Simulation summary

## chalcopyrite AgInSe2, (110) surface, 6.4 Å film
PBEsol+D3(BJ)-ATM results
IP: 5.6 eV

## Sb2Se2Te (space group R3m), neutral Sb-on-Se antisite (SbSe) (3-fold site), 35-atom cell, from the pure elements
PBE+D3(BJ) results
E_form: 1.0 eV

## gray tin (Sn)
PBEsol results
density of states N(E) averaged over approximately EF ± 0.4 eV: 0.085 states/eV per atom

## B3P2N (space group Cmcm)
rev-vdW-DF2 results
V/N: 13 Å^3/atom

## MoP (space group P3m1)
AM05 results
density of states N(E) averaged over approximately EF ± 0.4 eV: 0.402 states/eV per atom

## Mg2Be4P3N (space group Cm), (010) surface, 7.0 Å film
vdW-DF-cx results
computed bandgap energy: 1.4 eV

## Al4TeSeS2 (space group P3m1), neutral S vacancy (site 2 of 2), 72-atom cell, from the pure elements
r2SCAN+rVV10 results
remark: doubtful: it includes the strain energy of another functional's geometry
E_form: 4.4 eV

## Mg4SnGeSi2N8 (space group P1)
PBEsol results
V/N: 12 Å^3/atom

## In (space group R-3m), (0001) surface, 14.2 Å film
PBE results
work function Φ: 3.9 eV
experiment: In (I4/mmm): work function = 4.09 eV (polycrystal, photoelectric effect)

## BiSbTe3 (space group R3m), isolated sheet, 1 layer
LDA results
electron affinity (EA): 4.6 eV

## ZrGa2 (space group Cmmm), (010) surface, 19.5 Å film
PBEsol results
remark: doubtful: it includes the strain energy of another functional's geometry
γ_surf: 1.4 J m-2

## AlB2-type ScB2 (space group P6/mmm), (11-20) surface, 6.3 Å film
PBEsol results
density of states N(E) averaged over approximately EF ± 0.2 eV: 0.603 states/eV per atom

## W2SSe3 (space group P3m1), neutral W vacancy (next to 3 S and 3 Se), 24-atom cell
PBE+D3(BJ) results
average outward displacement of the defect's nearest neighbors: -0.015 angstrom
largest displacement magnitude among host-lattice atoms: 0.119 angstrom

## Hf3ZrN4 (space group R-3m)
PBE results
density of states N(E) averaged over approximately EF ± 0.2 eV: 0.297 states/eV per atom

## HfO2, (001) slab, about 10 Å thick, with Se for the outermost O
r²SCAN results
IP: 6.5 eV

## YAuH2O4 (space group Pm)
PBE results
formation energy from the elements: -1.4 eV per atom

## Cr (space group Im-3m)
rev-vdW-DF2 results
density of states N(E) averaged over approximately EF ± 0.2 eV: 0.707 states/eV per atom
average electron speed at the Fermi level: 5.313 10⁵ m/s

## LiRh2As (space group Fm-3m), (110) surface, 8.3 Å film
LDA results
remark: doubtful: it includes the strain energy of another functional's geometry
γ_surf: 1.4 J m-2

## In3Ga2Te3Se2 (space group C2/m)
PBE results
formation energy from the elements: -0.3 eV per atom

## beta-Cu2P2O7 (space group C2/m), (110) surface, 15.6 Å film
r²SCAN results
IP: 6.7 eV

## HfSiO4 (space group F-43m), (110) surface, 5.9 Å film
HSE06 results
IP: 8.9 eV

## Hf3Zr2N5 (space group C2/m), O dopant on a N site (ON) (site 2 of 3), 1 in 15
r²SCAN results
cell parameter a: 5.569 angstrom
length of lattice vector b: 3.212 angstrom
lattice parameter c: 13.32 angstrom
average bond length at the dopant site (6 nearest neighbors): 2.357 angstrom
volume change per atom: 0.122 %

## HfTaC2 (space group R-3m), neutral Ta vacancy (VTa), 28-atom cell
LDA results
density of states N(E) averaged over approximately EF ± 0.4 eV: 0.241 states/eV per atom

## rock-salt NbC (space group Fm-3m), neutral Nb vacancy, 32-atom cell
PBE results
average outward displacement of the defect's nearest neighbors: 0.015 angstrom
largest displacement magnitude among host-lattice atoms: 0.061 angstrom